When LaZnAlP₂O [Pmn2₁, no. 31] is calculated with HSE06, the formation energy per atom is -1.5 eV per atom.
We ran r2SCAN on MgBe₂O₃ [Imm2, no. 44] and found that its formation energy per atom is -2.8 eV per atom.
When CdZn₂As₂ [P4₂/nmc, no. 137] is calculated with r2SCAN+rVV10, the formation energy per atom is -0.2 eV per atom.
When ZnGa₂SnAs₄ [I-42m, no. 121] is calculated with HSE06, the formation energy per atom is -0.3 eV per atom.
We ran optB86b-vdW on PbRe₂O₈ (lead(II) perrhenate) [P-3m1, no. 164] and found that its formation energy per atom is -1.7 eV per atom.
We ran PBEsol on Ta₂WB₄ [Imm2, no. 44] and found that its formation energy per atom is -0.7 eV per atom.
When LiMg6Ga2AlTe9 [P2/c] is calculated with r2SCAN+rVV10, the formation energy per atom is -0.9 eV per atom.
When B2 FeCo [Pm-3m, no. 221] is calculated with r2SCAN, the formation energy per atom is -0.2 eV per atom.
When Rb₄Pd [P-3m1, no. 164] is calculated with r2SCAN+rVV10, the formation energy per atom is 0.1 eV per atom.
When Rb₅SnP₃ [Pnma, no. 62] is calculated with r2SCANh, the formation energy per atom is -0.4 eV per atom.
We ran HSE06 on Al₆WO₁₂ [R-3, no. 148] and found that its formation energy per atom is -2.9 eV per atom.
We ran PBEsol on Nb₂ZnN [P6₃/mmc, no. 194] and found that its formation energy per atom is -0.7 eV per atom.
We ran HSE06 on Li₂AuAlAs₂ [I-42d, no. 122] and found that its formation energy per atom is -0.6 eV per atom.
We ran r2SCAN on ScGa2 [Imma] and found that its formation energy per atom is -0.6 eV per atom.
When KBeSb [P63/mmc] is calculated with r2SCAN, the formation energy per atom is -0.4 eV per atom.
We ran r2SCAN+rVV10 on SrCa7Sb8S16F8 [P1] and found that its formation energy per atom is -2.0 eV per atom.
When BaNiP₂ [Pmma, no. 51] is calculated with r2SCAN, the formation energy per atom is -0.9 eV per atom.
When Ti₃Mo [Immm, no. 71] is calculated with r2SCAN, the formation energy per atom is 0.0 eV per atom.
When CoNiBe₂ [I4/mmm, no. 139] is calculated with r2SCAN, the formation energy per atom is -0.4 eV per atom.
We ran HSEsol on KCaBr₅ [Pnma, no. 62] and found that its formation energy per atom is -1.5 eV per atom.
When NiAlO₂ [C2/m, no. 12] is calculated with r2SCAN, the formation energy per atom is -2.2 eV per atom.
We ran r2SCANh on ScNb3O6 [P6322] and found that its formation energy per atom is -3.0 eV per atom.
When Cs₄Cu₂Cd₅S₈ [C2, no. 5] is calculated with r2SCAN, the formation energy per atom is -0.9 eV per atom.
We ran r2SCAN+rVV10 on CuAlTeSe [P222₁, no. 17] and found that its formation energy per atom is -0.5 eV per atom.